crystal & case & theory & remark & result \\
\hline
O-vacancy defect in a-InGaZnO$_4$ cooled at 270 K ps⁻¹ & realization no. 6 of the 168-atom cell & r2SCAN + transition-state theory & a learned potential made the glass; not checked against measurements & log10 of the defect diffusion coefficient in cm²/s at 100 °C, with the Fermi level at the CBM and trapping at charge 0 -18.9; log10 of the defect diffusion coefficient in cm²/s at 200 °C, with the Fermi level at the CBM and trapping at charge 0 -14.9; log10 of the defect diffusion coefficient in cm²/s at 300 °C, with the Fermi level at the CBM and trapping at charge 0 -12.4; log10 of the defect diffusion coefficient in cm²/s at 400 °C, with the Fermi level at the CBM and trapping at charge 0 -10.7 \\
oxygen vacancy in amorphous mixed In–Zn oxide, metal ratio In:Zn = 2:1 & realization no. 6 of the 168-atom cell & r2SCAN + transition-state theory & a learned potential made the glass; not checked against measurements & log10 of the defect diffusivity in cm²/s, charge +2, 100 °C -13.6; log10 of the defect diffusivity in cm²/s, charge +2, 200 °C -10.9; log10 of the defect diffusivity in cm²/s, charge +2, 300 °C -9.2; log10 of the defect diffusivity in cm²/s, charge +2, 400 °C -8.0 \\
amorphous Ga$_2$O$_3$ with an O vacancy & realization no. 1 of the 180-atom cell & HSE06 (relaxed in HSE06) + transition-state theory with r2SCAN prefactors & a learned potential made the glass; not checked against measurements & log10 of the defect diffusion coefficient in cm²/s at 100 °C, with the Fermi level at the CBM and trapping at charge 0 -36.6; log10 of the defect diffusion coefficient in cm²/s at 200 °C, with the Fermi level at the CBM and trapping at charge 0 -28.8; log10 of the defect diffusion coefficient in cm²/s at 300 °C, with the Fermi level at the CBM and trapping at charge 0 -23.8; log10 of the defect diffusion coefficient in cm²/s at 400 °C, with the Fermi level at the CBM and trapping at charge 0 -20.2 \\
oxygen vacancy in amorphous mixed Ga–Zn oxide, metal ratio Ga:Zn = 5:1 & realization no. 6 of the 174-atom cell & DD-PBE0 + transition-state theory with r2SCAN prefactors & a learned potential made the glass; not checked against measurements & log10 of the defect diffusion coefficient in cm²/s at 100 °C, with the Fermi level at the CBM and trapping at charge 0 -50.6; log10 of the defect diffusion coefficient in cm²/s at 200 °C, with the Fermi level at the CBM and trapping at charge 0 -39.8; log10 of the defect diffusion coefficient in cm²/s at 300 °C, with the Fermi level at the CBM and trapping at charge 0 -32.7; log10 of the defect diffusion coefficient in cm²/s at 400 °C, with the Fermi level at the CBM and trapping at charge 0 -27.7 \\
interstitial H in amorphous In-Ga-Zn oxide (In:Ga:Zn = 1:3:2) & 168-atom sample no. 1 & HSE06 + transition-state theory with r2SCAN prefactors & a learned potential made the glass; the activation energy is too high, to judge by measurements & log10 of the defect diffusivity in cm²/s, charge +1, 100 °C -19.8; log10 of the defect diffusivity in cm²/s, charge +1, 200 °C -15.8; log10 of the defect diffusivity in cm²/s, charge +1, 300 °C -13.2; log10 of the defect diffusivity in cm²/s, charge +1, 400 °C -11.4 \\
oxygen vacancy in amorphous mixed In–Zn oxide, metal ratio In:Zn = 5:1 & realization no. 2 of the 174-atom cell & HISS + transition-state theory with r2SCAN prefactors & a learned potential made the glass; not checked against measurements & log10 of the defect diffusivity in cm²/s, charge +2, 100 °C -14.2; log10 of the defect diffusivity in cm²/s, charge +2, 200 °C -11.7; log10 of the defect diffusivity in cm²/s, charge +2, 300 °C -10.0; log10 of the defect diffusivity in cm²/s, charge +2, 400 °C -8.9 \\
amorphous gallium zinc oxide (Ga:Zn = 1:5 in atomic ratio) with interstitial hydrogen & realization no. 7 of the 150-atom cell & r2SCAN + transition-state theory & a learned potential made the glass; the activation energy is too high, to judge by measurements & log10 of the defect diffusion coefficient in cm²/s at 300 °C, with the Fermi level at the CBM and trapping at charge -1 -12.2; log10 of the defect diffusion coefficient in cm²/s at 400 °C, with the Fermi level at the CBM and trapping at charge -1 -10.5 \\
vacant O site in amorphous In–Ga–Zn oxide (In:Ga:Zn = 3:1:2) & realization no. 4 of the 168-atom cell & HISS + transition-state theory with r2SCAN prefactors & a learned potential made the glass; not checked against measurements; corrected for the glass's own relaxation & log10 of the defect diffusivity in cm²/s, charge +2, 100 °C -27.6; log10 of the defect diffusivity in cm²/s, charge +2, 200 °C -21.9; log10 of the defect diffusivity in cm²/s, charge +2, 300 °C -18.1; log10 of the defect diffusivity in cm²/s, charge +2, 400 °C -15.5 \\
oxygen vacancy in amorphous mixed In–Zn oxide, metal ratio In:Zn = 1:3 & sample-averaged value & DD-PBE0 + transition-state theory with r2SCAN prefactors & a learned potential made the glass; not checked against measurements & log10 of the defect diffusion coefficient in cm²/s at 100 °C, with the Fermi level at the CBM and trapping at charge 0 -19.7; log10 of the defect diffusion coefficient in cm²/s at 200 °C, with the Fermi level at the CBM and trapping at charge 0 -15.7; log10 of the defect diffusion coefficient in cm²/s at 300 °C, with the Fermi level at the CBM and trapping at charge 0 -13.0; log10 of the defect diffusion coefficient in cm²/s at 400 °C, with the Fermi level at the CBM and trapping at charge 0 -11.3 \\
H interstitial in 1:1:2 (In:Ga:Zn) amorphous In-Ga-Zn oxide & realization no. 8 of the 162-atom cell & HSE06 + transition-state theory with r2SCAN prefactors & a learned potential made the glass; the activation energy is too high, to judge by measurements & log10 of the defect diffusivity in cm²/s, charge +1, 100 °C -16.3; log10 of the defect diffusivity in cm²/s, charge +1, 200 °C -13.2; log10 of the defect diffusivity in cm²/s, charge +1, 300 °C -11.3; log10 of the defect diffusivity in cm²/s, charge +1, 400 °C -9.9 \\
H interstitial in 1:2:1 (In:Ga:Zn) amorphous In-Ga-Zn oxide & realization no. 2 of the 171-atom cell & HSE06 (relaxed in HSE06) + transition-state theory with r2SCAN prefactors & a learned potential made the glass; the activation energy is too high, to judge by measurements & log10 of the defect diffusivity in cm²/s, charge +1, 100 °C -20.0; log10 of the defect diffusivity in cm²/s, charge +1, 200 °C -16.1; log10 of the defect diffusivity in cm²/s, charge +1, 300 °C -13.6; log10 of the defect diffusivity in cm²/s, charge +1, 400 °C -11.8 \\
amorphous indium gallium oxide (In:Ga = 1:5 in atomic ratio) with interstitial hydrogen & realization no. 1 of the 180-atom cell & HSE06 + transition-state theory with r2SCAN prefactors & a learned potential made the glass; the activation energy is too high, to judge by measurements & log10 of the defect diffusivity in cm²/s, charge +1, 100 °C -20.4; log10 of the defect diffusivity in cm²/s, charge +1, 200 °C -16.4; log10 of the defect diffusivity in cm²/s, charge +1, 300 °C -13.7; log10 of the defect diffusivity in cm²/s, charge +1, 400 °C -11.9 \\
vacant O site in amorphous In–Ga–Zn oxide (In:Ga:Zn = 1:1:4) & realization no. 6 of the 156-atom cell & HISS + transition-state theory with r2SCAN prefactors & a learned potential made the glass; not checked against measurements; corrected for the glass's own relaxation & log10 of the defect diffusion coefficient in cm²/s at 100 °C, with the Fermi level at the CBM and trapping at charge 0 -28.2; log10 of the defect diffusion coefficient in cm²/s at 200 °C, with the Fermi level at the CBM and trapping at charge 0 -22.7; log10 of the defect diffusion coefficient in cm²/s at 300 °C, with the Fermi level at the CBM and trapping at charge 0 -19.1; log10 of the defect diffusion coefficient in cm²/s at 400 °C, with the Fermi level at the CBM and trapping at charge 0 -16.5 \\
oxygen vacancy in amorphous mixed In–Ga oxide, metal ratio In:Ga = 1:1 & realization no. 7 of the 180-atom cell & HSE06 (relaxed in HSE06) + transition-state theory with r2SCAN prefactors & a learned potential made the glass; not checked against measurements; corrected for the glass's own relaxation & log10 of the defect diffusivity in cm²/s, charge +2, 100 °C -19.6; log10 of the defect diffusivity in cm²/s, charge +2, 200 °C -16.1; log10 of the defect diffusivity in cm²/s, charge +2, 300 °C -13.8; log10 of the defect diffusivity in cm²/s, charge +2, 400 °C -12.2 \\
an O vacancy in amorphous In-Zn oxide (In:Zn = 1:1) & 162-atom sample no. 4 & HSE06 + transition-state theory with r2SCAN prefactors & a learned potential made the glass; not checked against measurements; the highest saddle's energy is only estimated & log10 of the defect diffusion coefficient in cm²/s at 400 °C, with the Fermi level at the CBM and trapping at charge 0 -12.2 \\
vacant O site in amorphous In–Ga–Zn oxide (In:Ga:Zn = 1:4:1) & sample-averaged value & HSE06 + transition-state theory with r2SCAN prefactors & a learned potential made the glass; not checked against measurements & log10 of the defect diffusion coefficient in cm²/s at 100 °C, with the Fermi level at the CBM and trapping at charge 0 -25.5; log10 of the defect diffusion coefficient in cm²/s at 200 °C, with the Fermi level at the CBM and trapping at charge 0 -20.3; log10 of the defect diffusion coefficient in cm²/s at 300 °C, with the Fermi level at the CBM and trapping at charge 0 -16.9; log10 of the defect diffusion coefficient in cm²/s at 400 °C, with the Fermi level at the CBM and trapping at charge 0 -14.5 \\